First-principles data

HSE06 ΔSCF on r2SCAN+rVV10 geometries run on hydroxylated monoclinic HfO2(001) surface (7.6 bridging OH/nm²), Hf atom (in C3H8HfN; bonded to N, and to 4 O of the surface) of the adsorbed product of the step O-H* + (O)2Hf(NEtMe)2* → (O)3Hf(NEtMe)* + HNEtMe (earlier: Hf(NEtMe)4 binds at O-H and loses NEtMe as HNEtMe, then the grafted group loses NEtMe as HNEtMe to another O-H), surface coverage 0.95 nm⁻² (remark: its lab check passed, but had no case like this; its calibration, in a metal, may not carry over; the product may have lower forms; less sure for a transition metal in a compound) finished: core-level Hf 4f7/2 binding energy (from the vacuum level of the adsorbate-free surface, calibrated to one measured line) = 20.99 eV